DFT results

crystal, case, theory, remark, Bader charge of the attacked Si [e], Bader charge of the leaving O [e], Bader charge of the molecule's Br [e], Bader charge of the transferred H [e]
SiO2 glass with six Si atoms per OH group (represented by Si36O75H6), "reaction Si-OH + HBr → Si-Br + H2O of one molecule with one Si-OH bond, at one 1.62 Å bond picked for a low product, with the attacked Si bonded to 4 O, and the leaving O to 1 H and 1 Si at an angle of 118° to the bond, with the molecule beside it, before it reacts", r²SCAN+rVV10, the glass is a bond-switching model, 3.25, -1.47, -0.22, 0.22